Simulation summary

GGA-PBEsol gives a slab model of the (101) surface of TaRu₃Ge₂ (~11 Å thick, indexed on the ordered crystal's axes, outermost Ru replaced by Pt) an E_vac − EF of 5.02 eV.
SOGGA gives W₄Ni₃(0 1 0) surface (#8) (4.0 Å thick film) (remark: doubtful: the cell's symmetry or starting geometry may have kept it from a lower structure) an E_vac − EF of 4.41 eV.